DFT results

| compound | space group | system | functional | result |
|---|---|---|---|---|
| Hf2N2S | P63/mmc | Si substituting for N, 1 in 12 | PBE | length of lattice vector a 3.659 Å; c-axis length 12.87 Å; average bond length at the dopant site (4 nearest neighbors) 2.531 Å; relative change in volume per atom 4.469 % |
| AlGa<sub>5</sub>N<sub>6</sub> | P31m | - | r²SCAN | length of lattice vector a 5.497 Å; c-axis length 5.161 Å; calculated density 5.651 g/cc; nearest-neighbor distance averaged over all atoms 1.923 Å; minimum interatomic distance 1.888 Å |